Simulation summary

TaV2Ni (Ama2); PBEsol; electronic density of states near the Fermi level (within about 0.4 eV): 1.262 states/eV per atom; maximum phonon frequency at Γ (simulation cell): 354.8 cm-1; ΔH$_{mix}$ relative to Ta$_3$Ni (Pm-3n) and V$_3$Ni (Pm-3n): 30.99 meV per atom
triclinic ordered Ge$_{2.5}$Si$_{2.5}$C (P1), neutral Li interstitial defect (Li$_{i}$), 48-atom simulation cell; HISS; electronic density of states near the Fermi level (within about 0.4 eV): 0.082 states/eV per atom
Pd5Cu2Sb (C2/m), neutral Pd vacancy (next to 8 Pd and 4 Sb), 32-atom cell; r2SCAN+SOC; electronic density of states near the Fermi level (within about 0.4 eV): 0.384 states/eV per atom
orthorhombic TiCo$_2$NiSi$_2$ (Pmn2$_1$), neutral Ni on the Ti site (Ni$_{Ti}$), 24-atom simulation cell; HSE06; electronic density of states near the Fermi level (within about 0.4 eV): 0.394 states/eV per atom
tetragonal LaRhAsO (P4/nmm); r2SCAN+SOC; electronic density of states near the Fermi level (within about 0.4 eV): 0.460 states/eV per atom
rhombohedral CuInGe$_2$O$_6$ (R3), Pb atom occupying a Cu lattice site (Pb$_{Cu}$), on 1 of 4 sublattice sites; HSE06; electronic density of states near the Fermi level (within about 0.4 eV): 0.033 states/eV per atom
tetragonal La$_{12}$Y$_3$Sc (P4/mmm), neutral Y on the La site (Y$_{La}$) (site 3 of 5), 32-atom simulation cell; PBEsol; electronic density of states near the Fermi level (within about 0.4 eV): 1.464 states/eV per atom
Y$_2$C electride (R-3m), neutral missing C atom (v$_{C}$), 36-atom simulation cell; r2SCAN; electronic density of states near the Fermi level (within about 0.4 eV): 0.743 states/eV per atom
tetragonal PtPd$_4$InGe (P4/mmm); PBEsol; electronic density of states near the Fermi level (within about 0.4 eV): 0.520 states/eV per atom
tetragonal Sc$_5$InAl$_2$ (I4/mcm), neutral In on the Sc site (In$_{Sc}$) (12-fold site), 32-atom simulation cell; HSE06; electronic density of states near the Fermi level (within about 0.4 eV): 0.655 states/eV per atom
rhombohedral Mg$_5$Al$_9$ (R-3m), neutral Mg self-interstitial (Mg$_{i}$), 56-atom simulation cell; HISS; electronic density of states near the Fermi level (within about 0.4 eV): 0.330 states/eV per atom
Sc6IrTe2 (P31m); r2SCAN+SOC; electronic density of states near the Fermi level (within about 0.4 eV): 0.950 states/eV per atom
trigonal Zr$_2$TiCN$_2$ (P3m1), Mo atom occupying a Zr lattice site (Mo$_{Zr}$) (next to 3 C and 3 N), Mo doping level: 25%; LDA; electronic density of states near the Fermi level (within about 0.4 eV): 0.386 states/eV per atom
tetragonal Zr$_4$Ag (I4/mmm); HSE06; electronic density of states near the Fermi level (within about 0.4 eV): 0.802 states/eV per atom
orthorhombic TaW$_3$Al$_{12}$ (Immm); PBEsol; electronic density of states near the Fermi level (within about 0.4 eV): 0.489 states/eV per atom; ΔH$_{mix}$ relative to TaAl$_3$ (I4/mmm) and WAl$_3$ (I4/mmm): -4.917 meV per atom
monoclinic Ca$_3$Mg$_2$Ga (C2/m), Al atom occupying a Ga lattice site (Al$_{Ga}$), on 1 of 6 sublattice sites; LDA; electronic density of states near the Fermi level (within about 0.4 eV): 0.711 states/eV per atom
Cd5SSe4 (I4/m); OFR2; electronic density of states near the Fermi level (within about 0.4 eV): 0.302 states/eV per atom
hexagonal ordered CaCuAs$_{0.5}$Sb$_{0.5}$ (P-6m2), neutral As self-interstitial (As$_{i}$), 24-atom simulation cell; MS0; electronic density of states near the Fermi level (within about 0.4 eV): 0.255 states/eV per atom
cubic CrCu$_3$Se$_4$ (P-43m); v2-sregTM; electronic density of states near the Fermi level (within about 0.4 eV): 0.363 states/eV per atom; DOS spin polarization near E$_F$: 67.51 %; largest atomic spin magnetic moment: 1.459 μ_B
tetragonal CuTi$_4$InSe$_8$ (I-4m2), neutral missing Se atom (v$_{Se}$) (next to 1 Cu and 3 Ti), 28-atom simulation cell; r2SCAN+rVV10; electronic density of states near the Fermi level (within about 0.4 eV): 0.327 states/eV per atom; DOS spin polarization near E$_F$: 78.03 %; net spin magnetisation per cell: 7.877 μ_B; largest atomic spin magnetic moment: 0.927 μ_B
orthorhombic CaPtAl$_4$ (Cmcm); MS0; electronic density of states near the Fermi level (within about 0.4 eV): 0.301 states/eV per atom
Sn3Te4 (R-3m); rVV10; electronic density of states near the Fermi level (within about 0.4 eV): 0.553 states/eV per atom
monoclinic ordered ZrW$_{0.5}$Mo$_{0.5}$S$_4$ (Pm), neutral missing S atom (v$_{S}$) (site 2 of 8), 24-atom simulation cell; r2SCAN+D3(BJ); electronic density of states near the Fermi level (within about 0.4 eV): 0.442 states/eV per atom
tetragonal Hf$_2$CoNi (P4/mmm); BEEF-vdW; electronic density of states near the Fermi level (within about 0.4 eV): 0.985 states/eV per atom
hexagonal BaAuP (P6$_3$/mmc), Sn atom occupying a P lattice site (Sn$_{P}$), Sn doping level: 12.5%; TM; electronic density of states near the Fermi level (within about 0.4 eV): 0.223 states/eV per atom
Ti3GaCN (P-3m1), Ge substituting for Ga, 1 in 8; PBEsol; electronic density of states near the Fermi level (within about 0.4 eV): 0.395 states/eV per atom
rhombohedral TiGaF$_6$ (R-3), Co atom occupying a Ti lattice site (Co$_{Ti}$), on 1 of 4 sublattice sites; LDA; electronic density of states near the Fermi level (within about 0.4 eV): 0.535 states/eV per atom; DOS spin polarization near E$_F$: 36.33 %; net spin magnetisation per cell: 4.806 μ_B; largest atomic spin magnetic moment: 2.573 μ_B
cubic NaIn$_3$ (Pm-3m); r2SCAN (remark: doubtful); electronic density of states near the Fermi level (within about 0.4 eV): 0.374 states/eV per atom
rhombohedral CaYSeS (R3m), neutral Y self-interstitial (Y$_{i}$), 28-atom simulation cell; PBEsol; electronic density of states near the Fermi level (within about 0.4 eV): 0.348 states/eV per atom
rhombohedral SiTe (R-3m); r2SCAN (remark: doubtful); electronic density of states near the Fermi level (within about 0.4 eV): 0.230 states/eV per atom
tetragonal ordered MnRu$_2$Sb$_{0.5}$As$_{0.5}$ (P4/mmm); SCAN; electronic density of states near the Fermi level (within about 0.4 eV): 0.505 states/eV per atom; DOS spin polarization near E$_F$: 89.99 %; largest atomic spin magnetic moment: 3.717 μ_B
monoclinic Au$_3$InBi$_2$ (C2/m), Mg atom occupying an In lattice site (Mg$_{In}$), on 1 of 6 sublattice sites; HISS (remark: doubtful); electronic density of states near the Fermi level (within about 0.4 eV): 0.281 states/eV per atom